First-principles data

formula; space group; functional; result
HgCdOSe; Pca2₁; DFT (r2SCAN); "shear modulus 14 GPa; Young's modulus 39 GPa"
RbBa₂VO₅; I4/mcm; DFT (r2SCAN); volume 18.0 Å³/atom